Calculated properties

PET-OMat-S (machine-learned potential) gives CrFe2Al (Fm-3m) an average volume per atom of 11.3 A^3/atom.
r²SCAN predicts that intermetallic WNiAl2 (Fm-3m, No. 225) has an average volume per atom of 13.6 A^3/atom.